First-principles data

formula	case	functional	remark	result
amorphous In-Ga-Zn oxide (In:Ga:Zn = 2:3:1)	O atom (neighbours Ga at 2.04 Å (which has 5 O), In at 2.13 Å (5 O), Ga at 2.17 Å (5 O), In at 2.18 Å (5 O)), defect-free, quenched sample 6, rearranged to a lower form, 1 eV broadening, energy scale calibrated to ZnO's measured peak	r2SCAN with a full core hole	such values missed their lab check; a learned potential made the glass	rising-edge energy at 0.25 Mb in the O K-edge absorption spectrum 531.94 eV; centre of gravity of the oxygen K-edge X-ray absorption spectrum over 528–548 eV 538.63 eV; energy of the 1st of 3 peaks in the oxygen K-edge X-ray absorption spectrum 533.3 eV; O K-edge photoabsorption peak location (no. 2 of 3) 538.8 eV; O K-edge XAS peak energy E_peak (3rd of 3) 545.0 eV
In-Ga-Zn oxide (amorphous, 1:1:2 metal atomic ratio)	O atom (neighbours Ga at 1.92 Å (which has 4 O), Zn at 1.97 Å (4 O), Zn at 1.99 Å (4 O), Zn at 2.05 Å (4 O); 2.48 Å from the defect) at an O vacancy (charge +2; the missing O was bonded to 1 In and 3 Zn; nearest metals Zn at 2.0 Å, Zn at 2.0 Å, Zn at 2.3 Å, In at 2.4 Å and In at 3.3 Å), broadened by 1 eV, energy scale aligned to the experimental peak of ZnO	LAK with a full core hole on r2SCAN geometries	such values missed their lab check; a learned potential made the glass; includes a lasting rearrangement of the glass	rising-edge energy at 0.25 Mb in the O K-edge absorption spectrum 532.42 eV; centre of gravity of the oxygen K-edge X-ray absorption spectrum over 528–548 eV 538.43 eV; energy of the 1st of 3 peaks in the oxygen K-edge X-ray absorption spectrum 535.9 eV; O K-edge photoabsorption peak location (no. 2 of 3) 537.7 eV; O K-edge XAS peak energy E_peak (3rd of 3) 544.3 eV
amorphous GaZnO_x (Ga/Zn = 2/1)	O atom (neighbours Ga at 1.82 Å (which has 4 O), Zn at 1.93 Å (4 O), Zn at 1.94 Å (4 O)), quenched sample no. 2, free of defects, convolved with a 1 eV broadening function, energies calibrated on the observed peak of ZnO	LAK with a full core hole on r2SCAN geometries	such values missed their lab check; a learned potential made the glass	rising-edge energy at 0.25 Mb in the O K-edge absorption spectrum 532.31 eV; centre of gravity of the oxygen K-edge X-ray absorption spectrum over 528–548 eV 538.30 eV; energy of the 1st of 2 peaks in the oxygen K-edge X-ray absorption spectrum 535.0 eV; O K-edge photoabsorption peak location (no. 2 of 2) 542.5 eV
amorphous InGaZnO4 (cooled at 3 K/ps)	O atom (neighbours Ga at 1.85 Å (which has 4 O), In at 2.06 Å (5 O), In at 2.26 Å (5 O); 3.21 Å from the defect) at an O vacancy (charge 0; the missing O was bonded to 3 In and 1 Zn; nearest metals Zn at 1.7 Å, In at 1.8 Å, In at 2.6 Å, In at 3.1 Å and In at 3.3 Å), 1 eV broadening, energy scale calibrated to ZnO's measured peak	r2SCAN with half a core hole	such values missed their lab check; a learned potential made the glass	rising-edge energy at 0.25 Mb in the O K-edge absorption spectrum 531.18 eV; centre of gravity of the oxygen K-edge X-ray absorption spectrum over 528–548 eV 538.42 eV; O K-edge XAS peak position (only peak) 537.4 eV
amorphous GaZnO_x (Ga/Zn = 1/1)	O atom (neighbours Ga at 1.86 Å (which has 4 O), Ga at 1.89 Å (4 O), Zn at 1.97 Å (4 O)), quenched sample no. 8, free of defects, convolved with a 1 eV broadening function, energies calibrated on the observed peak of ZnO	LAK with a full core hole on r2SCAN geometries	such values missed their lab check; a learned potential made the glass	rising-edge energy at 0.25 Mb in the O K-edge absorption spectrum 532.58 eV; centre of gravity of the oxygen K-edge X-ray absorption spectrum over 528–548 eV 538.39 eV; energy of the 1st of 4 peaks in the oxygen K-edge X-ray absorption spectrum 534.0 eV; O K-edge photoabsorption peak location (no. 2 of 4) 536.2 eV; O K-edge XAS peak energy E_peak (3rd of 4) 542.8 eV; O K-edge NEXAFS peak position (4th of 4) 546.3 eV
amorphous InZnO_x (In/Zn = 2/1)	O atom (neighbours Zn at 1.92 Å (which has 4 O), In at 2.07 Å (6 O), In at 2.09 Å (5 O)), quenched sample no. 4, free of defects, convolved with a 1 eV broadening function, energies calibrated on the observed peak of ZnO	r2SCAN with half a core hole	such values missed their lab check; a learned potential made the glass	rising-edge energy at 0.25 Mb in the O K-edge absorption spectrum 531.10 eV; centre of gravity of the oxygen K-edge X-ray absorption spectrum over 528–548 eV 538.58 eV; energy of the 1st of 2 peaks in the oxygen K-edge X-ray absorption spectrum 532.8 eV; O K-edge photoabsorption peak location (no. 2 of 2) 537.7 eV
amorphous InGaO_x (In/Ga = 2/1)	O atom (neighbours Ga at 1.85 Å (which has 4 O), In at 2.14 Å (5 O), In at 2.32 Å (6 O), In at 2.33 Å (6 O)), quenched sample no. 6, free of defects, convolved with a 1 eV broadening function, energies calibrated on the observed peak of ZnO	LAK with a full core hole on r2SCAN geometries	such values missed their lab check; a learned potential made the glass	rising-edge energy at 0.25 Mb in the O K-edge absorption spectrum 531.98 eV; centre of gravity of the oxygen K-edge X-ray absorption spectrum over 528–548 eV 538.46 eV; energy of the 1st of 2 peaks in the oxygen K-edge X-ray absorption spectrum 533.4 eV; O K-edge photoabsorption peak location (no. 2 of 2) 538.8 eV
amorphous InZnO_x (In/Zn = 1/3)	O atom (neighbours Zn at 1.90 Å (which has 4 O), Zn at 1.95 Å (4 O), Zn at 1.97 Å (4 O), Zn at 2.05 Å (4 O)), quenched sample no. 7, free of defects, convolved with a 1 eV broadening function, energies calibrated on the observed peak of ZnO	LAK with a full core hole on r2SCAN geometries	such values missed their lab check; a learned potential made the glass	rising-edge energy at 0.25 Mb in the O K-edge absorption spectrum 532.08 eV; centre of gravity of the oxygen K-edge X-ray absorption spectrum over 528–548 eV 538.70 eV; energy of the 1st of 2 peaks in the oxygen K-edge X-ray absorption spectrum 535.6 eV; O K-edge photoabsorption peak location (no. 2 of 2) 540.5 eV
In₂O₃ with an amorphous structure	O atom (neighbours In at 2.10 Å (which has 6 O), In at 2.24 Å (6 O), In at 2.31 Å (6 O), In at 2.31 Å (6 O)), quenched sample no. 5, free of defects, convolved with a 1 eV broadening function, energies calibrated on the observed peak of ZnO	r2SCAN with a full core hole	such values missed their lab check; a learned potential made the glass	rising-edge energy at 0.25 Mb in the O K-edge absorption spectrum 531.53 eV; centre of gravity of the oxygen K-edge X-ray absorption spectrum over 528–548 eV 538.03 eV; energy of the 1st of 2 peaks in the oxygen K-edge X-ray absorption spectrum 533.6 eV; O K-edge photoabsorption peak location (no. 2 of 2) 537.2 eV
In-Ga-Zn oxide (amorphous, 1:4:1 metal atomic ratio)	O atom (neighbours Ga at 1.84 Å (which has 4 O), Ga at 1.87 Å (4 O), Ga at 2.04 Å (6 O)), quenched sample no. 3, free of defects, convolved with a 1 eV broadening function, energies calibrated on the observed peak of ZnO	r2SCAN with a full core hole	such values missed their lab check; a learned potential made the glass	rising-edge energy at 0.25 Mb in the O K-edge absorption spectrum 532.54 eV; centre of gravity of the oxygen K-edge X-ray absorption spectrum over 528–548 eV 538.75 eV; energy of the 1st of 2 peaks in the oxygen K-edge X-ray absorption spectrum 535.9 eV; O K-edge photoabsorption peak location (no. 2 of 2) 538.9 eV
amorphous InGaO_x (In/Ga = 1/5)	O atom (neighbours Ga at 1.94 Å (which has 5 O), Ga at 1.95 Å (5 O), In at 2.19 Å (6 O), In at 2.41 Å (5 O)), quenched sample no. 1, free of defects, convolved with a 1 eV broadening function, energies calibrated on the observed peak of ZnO	r2SCAN with a full core hole	such values missed their lab check; a learned potential made the glass	rising-edge energy at 0.25 Mb in the O K-edge absorption spectrum 532.19 eV; centre of gravity of the oxygen K-edge X-ray absorption spectrum over 528–548 eV 538.71 eV; energy of the 1st of 3 peaks in the oxygen K-edge X-ray absorption spectrum 534.0 eV; O K-edge photoabsorption peak location (no. 2 of 3) 536.8 eV; O K-edge XAS peak energy E_peak (3rd of 3) 541.5 eV
amorphous InGaO_x (In/Ga = 3/1)	O atom (neighbours Ga at 1.86 Å (which has 5 O), Ga at 1.92 Å (5 O), In at 2.24 Å (5 O)), quenched sample no. 6, free of defects, convolved with a 1 eV broadening function, energies calibrated on the observed peak of ZnO	LAK with a full core hole on r2SCAN geometries	such values missed their lab check; a learned potential made the glass	rising-edge energy at 0.25 Mb in the O K-edge absorption spectrum 532.20 eV; centre of gravity of the oxygen K-edge X-ray absorption spectrum over 528–548 eV 538.89 eV; energy of the 1st of 3 peaks in the oxygen K-edge X-ray absorption spectrum 534.7 eV; O K-edge photoabsorption peak location (no. 2 of 3) 538.8 eV; O K-edge XAS peak energy E_peak (3rd of 3) 542.8 eV
amorphous In-Ga-Zn oxide (In:Ga:Zn = 2:1:1)	O atom (neighbours Ga at 1.98 Å (which has 5 O), In at 2.11 Å (5 O), In at 2.20 Å (6 O), In at 2.32 Å (6 O)), defect-free, quenched sample 8, 1 eV broadening, energy scale calibrated to ZnO's measured peak	LAK with a full core hole on r2SCAN geometries	such values missed their lab check; a learned potential made the glass	rising-edge energy at 0.25 Mb in the O K-edge absorption spectrum 531.84 eV; centre of gravity of the oxygen K-edge X-ray absorption spectrum over 528–548 eV 538.59 eV; energy of the 1st of 2 peaks in the oxygen K-edge X-ray absorption spectrum 533.3 eV; O K-edge photoabsorption peak location (no. 2 of 2) 539.3 eV
In-Ga-Zn oxide (amorphous, 4:1:1 metal atomic ratio)	O atom (neighbours In at 2.04 Å (which has 6 O), In at 2.07 Å (5 O), In at 2.18 Å (6 O)), quenched sample no. 6, free of defects, convolved with a 1 eV broadening function, energies calibrated on the observed peak of ZnO	r2SCAN with half a core hole	such values missed their lab check; a learned potential made the glass	rising-edge energy at 0.25 Mb in the O K-edge absorption spectrum 531.19 eV; centre of gravity of the oxygen K-edge X-ray absorption spectrum over 528–548 eV 537.96 eV; energy of the 1st of 2 peaks in the oxygen K-edge X-ray absorption spectrum 533.5 eV; O K-edge photoabsorption peak location (no. 2 of 2) 539.9 eV
In-Ga-Zn oxide (amorphous, 5:1:6 metal atomic ratio)	O atom (neighbours Zn at 1.96 Å (which has 5 O), In at 2.09 Å (5 O), In at 2.14 Å (5 O), In at 2.40 Å (6 O)), quenched structure 7 without defects, reorganized into a lower-energy form, spectrum broadened by 1 eV, energy scale aligned using the measured ZnO peak	r2SCAN with a full core hole	such values missed their lab check; a learned potential made the glass	rising-edge energy at 0.25 Mb in the O K-edge absorption spectrum 531.29 eV; centre of gravity of the oxygen K-edge X-ray absorption spectrum over 528–548 eV 538.59 eV; energy of the 1st of 5 peaks in the oxygen K-edge X-ray absorption spectrum 532.9 eV; O K-edge photoabsorption peak location (no. 2 of 5) 538.1 eV; O K-edge XAS peak energy E_peak (3rd of 5) 540.5 eV; O K-edge NEXAFS peak position (4th of 5) 543.9 eV
In-Ga-Zn oxide (amorphous, 3:1:1 metal atomic ratio)	O atom (of those within 4 Å) whose 1s level changes most at an O vacancy (charge +2)	LAK with a full core hole on r2SCAN geometries	such values missed their lab check; a learned potential made the glass; some sites aren't minima in HSE06; some sites include a lasting rearrangement of the glass	photon energy at which the O K-edge absorption cross-section rises to 0.25 Mb (mean of 34 sites, 1 eV broadening, calibrated on the experimental ZnO peak) 531.63 eV; lowest O K-edge XAS onset energy among 34 sites (at a cross section of 0.25 Mb, broadened by 1 eV, aligned to the experimental ZnO peak) 530.61 eV; upper end of the range of oxygen K-edge onsets across 34 sites (defined at 0.25 Mb, 1 eV spectral broadening, energy axis calibrated with the measured ZnO peak) 532.66 eV; site-to-site variation in the oxygen K-edge onset (1σ, 34 sites) 0.50 eV; site-averaged O K-edge XANES onset energy (5 sites with 2 In, 1 Ga, and 1 Zn nearest neighbors, 0.25 Mb cross-section criterion, 1 eV broadening, energy scale aligned with the measured ZnO peak) 531.75 eV
amorphous In-Ga-Zn oxide (In:Ga:Zn = 3:2:1)	O atom (neighbours Ga at 1.82 Å (which has 4 O), Ga at 1.83 Å (4 O), In at 2.11 Å (6 O)), defect-free, quenched sample 4, 1 eV broadening, energy scale calibrated to ZnO's measured peak	r2SCAN with half a core hole	such values missed their lab check; a learned potential made the glass	rising-edge energy at 0.25 Mb in the O K-edge absorption spectrum 532.44 eV; centre of gravity of the oxygen K-edge X-ray absorption spectrum over 528–548 eV 539.49 eV; energy of the 1st of 4 peaks in the oxygen K-edge X-ray absorption spectrum 534.4 eV; O K-edge photoabsorption peak location (no. 2 of 4) 537.8 eV; O K-edge XAS peak energy E_peak (3rd of 4) 541.1 eV; O K-edge NEXAFS peak position (4th of 4) 546.5 eV
In-Ga-Zn oxide (amorphous, 3:1:2 metal atomic ratio)	O atom (neighbours Zn at 2.01 Å (which has 4 O), In at 2.09 Å (5 O), In at 2.14 Å (6 O)), quenched sample no. 7, free of defects, convolved with a 1 eV broadening function, energies calibrated on the observed peak of ZnO	r2SCAN with half a core hole	such values missed their lab check; a learned potential made the glass	rising-edge energy at 0.25 Mb in the O K-edge absorption spectrum 530.75 eV; centre of gravity of the oxygen K-edge X-ray absorption spectrum over 528–548 eV 538.26 eV; energy of the 1st of 4 peaks in the oxygen K-edge X-ray absorption spectrum 533.6 eV; O K-edge photoabsorption peak location (no. 2 of 4) 537.6 eV; O K-edge XAS peak energy E_peak (3rd of 4) 542.1 eV; O K-edge NEXAFS peak position (4th of 4) 547.2 eV
amorphous InZnO_x (In/Zn = 1/2)	O atom (neighbours Zn at 2.01 Å (which has 4 O), Zn at 2.03 Å (4 O), In at 2.21 Å (6 O), In at 2.23 Å (5 O)), quenched sample no. 2, free of defects, convolved with a 1 eV broadening function, energies calibrated on the observed peak of ZnO	LAK with a full core hole on r2SCAN geometries	such values missed their lab check; a learned potential made the glass	rising-edge energy at 0.25 Mb in the O K-edge absorption spectrum 531.29 eV; centre of gravity of the oxygen K-edge X-ray absorption spectrum over 528–548 eV 538.47 eV; energy of the 1st of 3 peaks in the oxygen K-edge X-ray absorption spectrum 532.6 eV; O K-edge photoabsorption peak location (no. 2 of 3) 538.3 eV; O K-edge XAS peak energy E_peak (3rd of 3) 544.0 eV
amorphous GaZnO_x (Ga/Zn = 1/5)	O atom (neighbours Zn at 1.93 Å (which has 3 O), Zn at 1.97 Å (4 O), Zn at 2.01 Å (4 O), Zn at 2.02 Å (4 O); 2.79 Å from the defect) at an O vacancy (charge 0; the missing O was bonded to 5 Zn; nearest metals Zn at 1.9 Å, Zn at 2.0 Å, Zn at 2.1 Å, Zn at 2.4 Å and Zn at 2.6 Å), broadened by 1 eV, energy scale aligned to the experimental peak of ZnO	r2SCAN with half a core hole	such values missed their lab check; a learned potential made the glass	rising-edge energy at 0.25 Mb in the O K-edge absorption spectrum 531.71 eV; centre of gravity of the oxygen K-edge X-ray absorption spectrum over 528–548 eV 538.74 eV; energy of the 1st of 2 peaks in the oxygen K-edge X-ray absorption spectrum 536.2 eV; O K-edge photoabsorption peak location (no. 2 of 2) 545.6 eV
amorphous In-Ga oxide (In:Ga = 1:1)	hydroxyl's O at interstitial H (charge +1)	r2SCAN with half a core hole	such values missed their lab check; a learned potential made the glass; some sites include a lasting rearrangement of the glass	photon energy at which the O K-edge absorption cross-section rises to 0.25 Mb (mean of 32 sites, 1 eV broadening, calibrated on the experimental ZnO peak) 533.46 eV; lowest O K-edge XAS onset energy among 32 sites (at a cross section of 0.25 Mb, broadened by 1 eV, aligned to the experimental ZnO peak) 532.59 eV; upper end of the range of oxygen K-edge onsets across 32 sites (defined at 0.25 Mb, 1 eV spectral broadening, energy axis calibrated with the measured ZnO peak) 534.60 eV; site-to-site variation in the oxygen K-edge onset (1σ, 32 sites) 0.51 eV; site-averaged O K-edge XANES onset energy (5 sites with 2 In nearest neighbors, 0.25 Mb cross-section criterion, 1 eV broadening, energy scale aligned with the measured ZnO peak) 533.07 eV; mean O K-edge onset energy of the 9 sites coordinated by 2 In and 1 Ga (at a cross section of 0.25 Mb, 1 eV broadening, aligned to the experimental ZnO peak) 533.73 eV
amorphous InZnO_x (In/Zn = 5/1)	O atom (neighbours In at 2.03 Å (which has 5 O), In at 2.06 Å (5 O), In at 2.12 Å (5 O)), quenched sample no. 5, free of defects, convolved with a 1 eV broadening function, energies calibrated on the observed peak of ZnO	r2SCAN with a full core hole	such values missed their lab check; a learned potential made the glass	rising-edge energy at 0.25 Mb in the O K-edge absorption spectrum 531.47 eV; centre of gravity of the oxygen K-edge X-ray absorption spectrum over 528–548 eV 538.52 eV; energy of the 1st of 2 peaks in the oxygen K-edge X-ray absorption spectrum 533.1 eV; O K-edge photoabsorption peak location (no. 2 of 2) 538.1 eV
amorphous InGaO_x (In/Ga = 1/2)	O atom (neighbours Ga at 1.80 Å (which has 4 O), In at 2.10 Å (5 O), In at 2.31 Å (6 O)), quenched sample no. 8, free of defects, convolved with a 1 eV broadening function, energies calibrated on the observed peak of ZnO	r2SCAN with a full core hole	such values missed their lab check; a learned potential made the glass	rising-edge energy at 0.25 Mb in the O K-edge absorption spectrum 531.87 eV; centre of gravity of the oxygen K-edge X-ray absorption spectrum over 528–548 eV 538.34 eV; energy of the 1st of 3 peaks in the oxygen K-edge X-ray absorption spectrum 533.5 eV; O K-edge photoabsorption peak location (no. 2 of 3) 537.3 eV; O K-edge XAS peak energy E_peak (3rd of 3) 543.0 eV
amorphous GaZnO_x (Ga/Zn = 1/2)	O atom (neighbours Ga at 1.86 Å (which has 4 O), Zn at 1.95 Å (4 O), Ga at 2.12 Å (5 O), Zn at 2.15 Å (4 O)), quenched sample no. 1, free of defects, convolved with a 1 eV broadening function, energies calibrated on the observed peak of ZnO	LAK with a full core hole on r2SCAN geometries	such values missed their lab check; a learned potential made the glass	rising-edge energy at 0.25 Mb in the O K-edge absorption spectrum 532.50 eV; centre of gravity of the oxygen K-edge X-ray absorption spectrum over 528–548 eV 538.93 eV; energy of the 1st of 2 peaks in the oxygen K-edge X-ray absorption spectrum 534.6 eV; O K-edge photoabsorption peak location (no. 2 of 2) 541.5 eV
amorphous In-Ga-Zn oxide (In:Ga:Zn = 2:2:1)	hydroxyl's O at interstitial H (charge +1)	r2SCAN with a full core hole	such values missed their lab check; a learned potential made the glass; some sites include a lasting rearrangement of the glass	photon energy at which the O K-edge absorption cross-section rises to 0.25 Mb (mean of 33 sites, 1 eV broadening, calibrated on the experimental ZnO peak) 533.54 eV; lowest O K-edge XAS onset energy among 33 sites (at a cross section of 0.25 Mb, broadened by 1 eV, aligned to the experimental ZnO peak) 532.53 eV; upper end of the range of oxygen K-edge onsets across 33 sites (defined at 0.25 Mb, 1 eV spectral broadening, energy axis calibrated with the measured ZnO peak) 534.47 eV; site-to-site variation in the oxygen K-edge onset (1σ, 33 sites) 0.47 eV; site-averaged O K-edge XANES onset energy (3 sites with 2 Ga nearest neighbors, 0.25 Mb cross-section criterion, 1 eV broadening, energy scale aligned with the measured ZnO peak) 534.09 eV
In-Ga-Zn oxide (amorphous, 10:1:1 metal atomic ratio)	O atom (neighbours In at 2.06 Å (which has 5 O), In at 2.09 Å (6 O), In at 2.09 Å (6 O); 2.95 Å from the defect) at an O vacancy (charge 0; the missing O was bonded to 4 In; nearest metals In at 1.7 Å, In at 2.0 Å, In at 2.5 Å, In at 2.9 Å and Zn at 3.7 Å), broadened by 1 eV, energy scale aligned to the experimental peak of ZnO	r2SCAN with half a core hole	such values missed their lab check; a learned potential made the glass	rising-edge energy at 0.25 Mb in the O K-edge absorption spectrum 531.15 eV; centre of gravity of the oxygen K-edge X-ray absorption spectrum over 528–548 eV 538.21 eV; energy of the 1st of 3 peaks in the oxygen K-edge X-ray absorption spectrum 534.1 eV; O K-edge photoabsorption peak location (no. 2 of 3) 538.3 eV; O K-edge XAS peak energy E_peak (3rd of 3) 541.9 eV
In-Ga-Zn oxide (amorphous, 1:2:1 metal atomic ratio)	O atom (of a hydroxyl; neighbours Ga at 1.93 Å (which has 5 O), Ga at 1.93 Å (4 O); H at 0.970 Å; 0.97 Å from the defect) at interstitial H (charge +1; as a hydroxyl; nearest metals Ga at 2.5 Å, Ga at 2.5 Å, Zn at 2.9 Å, In at 3.0 Å and In at 4.0 Å), broadened by 1 eV, energy scale aligned to the experimental peak of ZnO	r2SCAN with half a core hole	such values missed their lab check; a learned potential made the glass; includes a lasting rearrangement of the glass	rising-edge energy at 0.25 Mb in the O K-edge absorption spectrum 534.68 eV; centre of gravity of the oxygen K-edge X-ray absorption spectrum over 528–548 eV 540.25 eV; O K-edge XAS peak position (only peak) 539.5 eV
amorphous In-Zn oxide (In:Zn = 1:5)	O atom (neighbours Zn at 1.95 Å (which has 4 O), Zn at 2.04 Å (5 O), Zn at 2.05 Å (4 O), Zn at 2.11 Å (4 O); 1.92 Å from the defect) at an O vacancy (charge +2; the missing O was bonded to 4 Zn; nearest metals Zn at 1.9 Å, Zn at 2.0 Å, Zn at 2.1 Å, Zn at 2.5 Å and Zn at 2.9 Å), 1 eV broadening, energy scale calibrated to ZnO's measured peak	r2SCAN with a full core hole	such values missed their lab check; a learned potential made the glass	rising-edge energy at 0.25 Mb in the O K-edge absorption spectrum 532.08 eV; centre of gravity of the oxygen K-edge X-ray absorption spectrum over 528–548 eV 538.23 eV; energy of the 1st of 2 peaks in the oxygen K-edge X-ray absorption spectrum 534.6 eV; O K-edge photoabsorption peak location (no. 2 of 2) 543.1 eV